{"compound": "F1 N1 S3", "space_group": "Pc", "method": "HSE06+D3", "remark": "doubtful", "direction-averaged hole mass mh (harmonic mean) [mₑ]": 2.791}
{"compound": "Mg2 O3 Zn1", "space_group": "P2_1/m", "method": "r²SCAN+rVV10", "direction-averaged hole mass mh (harmonic mean) [mₑ]": 1.375}
{"compound": "C10H6Te2", "space_group": "P-1", "system": "at 0.5 GPa", "method": "rVV10", "direction-averaged hole mass mh (harmonic mean) [mₑ]": 1.345}
{"compound": "Nb2Co2GaBi", "space_group": "I-42d", "method": "DFT (LDA)", "direction-averaged hole mass mh (harmonic mean) [mₑ]": 0.635}
{"compound": "ordered Mo0.75W0.25S2", "space_group": "Imm2", "method": "r²SCAN+D3(BJ)-ATM", "direction-averaged hole mass mh (harmonic mean) [mₑ]": 0.714}
{"compound": "Ca1 Se3 Sr2", "space_group": "Cmcm", "method": "DFT-r2SCAN", "direction-averaged hole mass mh (harmonic mean) [mₑ]": 0.403}
{"compound": "GaBPAs", "space_group": "Pmm2", "method": "HLE16", "direction-averaged hole mass mh (harmonic mean) [mₑ]": 0.252}
{"compound": "Br2 Cl1 H1 K4", "space_group": "P2/m", "method": "DFT-PBEsol", "remark": "doubtful", "direction-averaged hole mass mh (harmonic mean) [mₑ]": 4.781}
{"compound": "Bi1 Ca2 I1", "space_group": "R-3m", "system": "lattice fixed to that of Sr2BiI", "method": "DFT-PBEsol", "direction-averaged hole mass mh (harmonic mean) [mₑ]": 0.360, "Hill shear modulus [GPa]": 6.81, "E_VRH [GPa]": 17.59, "elastic stiffness coefficient c11 [GPa]": 33.30, "elastic stiffness coefficient c12 [GPa]": 9.18}
{"compound": "ordered Hg0.25Mg0.75S", "space_group": "R3m", "method": "WC", "direction-averaged hole mass mh (harmonic mean) [mₑ]": 0.418}
{"compound": "C7H4F2Se", "space_group": "P2_1/m", "system": "at p = 1 GPa", "method": "rVV10", "remark": "doubtful: the cell isn't fully relaxed", "direction-averaged hole mass mh (harmonic mean) [mₑ]": 2.411}
{"compound": "C1 Sn1", "space_group": "P6_3mc", "system": "+1.6% uniaxial deformation along [11-20]", "method": "optB88-vdW", "direction-averaged hole mass mh (harmonic mean) [mₑ]": 0.239, "E_strained − E_unstrained [meV/atom]": 2.861, "uniaxial stress (+ tensile, − compressive) [GPa]": 3.396}
{"compound": "C6HF5O", "space_group": "Cc", "system": "-2% uniaxial strain along [100]", "method": "r²SCAN+D3(BJ)-ATM", "remark": "doubtful", "direction-averaged hole mass mh (harmonic mean) [mₑ]": 7.301}
{"compound": "n-butane (C4H10)", "system": "at p = 2 GPa", "method": "rVV10", "remark": "doubtful", "direction-averaged hole mass mh (harmonic mean) [mₑ]": 4.734}
{"compound": "C8H8O2S2", "space_group": "P-1", "method": "DFT-r2SCAN", "remark": "doubtful", "direction-averaged hole mass mh (harmonic mean) [mₑ]": 3.243}
{"compound": "ordered Mg0.125Zn0.875O", "space_group": "Cm", "system": "(100) in-plane biaxial strain of +1.6%", "method": "DFT-r2SCAN", "direction-averaged hole mass mh (harmonic mean) [mₑ]": 0.675, "E_strained − E_unstrained [meV/atom]": 3.467, "⟨σ∥⟩ (tension positive) [GPa]": 2.946}
{"compound": "C6H16B2Cl4N2", "space_group": "P-1", "system": "(001) in-plane biaxial strain of +3%", "method": "r²SCAN+D3(BJ)", "remark": "doubtful", "direction-averaged hole mass mh (harmonic mean) [mₑ]": 4.189}
{"compound": "B6P5As", "space_group": "Cm", "system": "+2.25% shear strain between [001] and [010]", "method": "GFN1-xTB (tight binding)", "direction-averaged hole mass mh (harmonic mean) [mₑ]": 0.241, "E_strained − E_unstrained [meV/atom]": 2.693, "shear stress [GPa]": 3.158}
{"compound": "Sn2HfGeO6", "space_group": "R3", "method": "TM", "direction-averaged hole mass mh (harmonic mean) [mₑ]": 0.482}
{"compound": "O3 W1", "space_group": "Pbcn", "system": "biaxially strained by -3% in the (001) plane, cell otherwise fixed", "method": "DFT-r2SCAN", "remark": "doubtful", "direction-averaged hole mass mh (harmonic mean) [mₑ]": 1.779}
{"compound": "CsVCl6", "space_group": "F-43m", "method": "DFT-r2SCAN", "remark": "doubtful", "direction-averaged hole mass mh (harmonic mean) [mₑ]": 2.357}
{"compound": "Hg2 Pb2 S1 Se3", "space_group": "P3m1", "method": "DFT-PBEsol", "direction-averaged hole mass mh (harmonic mean) [mₑ]": 0.513}
{"compound": "As2 Cs1 Mg3 P1 Zn1", "space_group": "Pmm2", "system": "(010) in-plane biaxial strain of -1%", "method": "DFT-r2SCAN", "direction-averaged hole mass mh (harmonic mean) [mₑ]": 0.448, "median energy of optical transitions [eV]": 4.442, "E_strained − E_unstrained [meV/atom]": 1.421, "⟨σ∥⟩ (tension positive) [GPa]": -0.847}
{"compound": "coesite (SiO2)", "system": "(100) in-plane biaxial strain of -2%", "method": "DFT-r2SCAN", "direction-averaged hole mass mh (harmonic mean) [mₑ]": 3.171, "median energy of optical transitions [eV]": 14.40, "E_strained − E_unstrained [meV/atom]": 7.215, "⟨σ∥⟩ (tension positive) [GPa]": -4.710}
{"compound": "C1 S14", "space_group": "R-3m", "system": "at p = 3 GPa", "method": "r²SCAN+D4", "direction-averaged hole mass mh (harmonic mean) [mₑ]": 2.644}
{"compound": "Al1 B1 Ga4 N6", "space_group": "P3m1", "method": "MGGAC", "direction-averaged hole mass mh (harmonic mean) [mₑ]": 0.623}
{"compound": "As2 Ba1 Ca1 Cd1", "space_group": "Cmc2_1", "method": "DFT-r2SCAN", "direction-averaged hole mass mh (harmonic mean) [mₑ]": 0.268}
{"compound": "CdZnTe2", "space_group": "Pna21", "system": "-3.6% uniaxial strain along [001], other dimensions held", "method": "mBJ", "direction-averaged hole mass mh (harmonic mean) [mₑ]": 0.326}
{"compound": "Cl6 Pt1 Sr1", "space_group": "R-3m", "system": "lattice fixed to that of SrPtBr6", "method": "HSE06+D3", "remark": "doubtful", "direction-averaged hole mass mh (harmonic mean) [mₑ]": 4.075}
{"compound": "Al3 As2 In1 P2", "space_group": "P3m1", "method": "DFT-PBEsol", "direction-averaged hole mass mh (harmonic mean) [mₑ]": 0.296}
{"compound": "C3H6MoN2O6", "space_group": "P2_1/m", "system": "at p = 3 GPa", "method": "r²SCAN+rVV10", "remark": "doubtful: the result may have an error that comes from the set-up or the analysis", "direction-averaged hole mass mh (harmonic mean) [mₑ]": 4.259}
{"compound": "Bi1 S3 Sc1", "space_group": "R3c", "system": "(0001) in-plane biaxial strain of -1%", "method": "DFT-r2SCAN", "remark": "doubtful: two programs disagree under PBEsol", "direction-averaged hole mass mh (harmonic mean) [mₑ]": 0.983}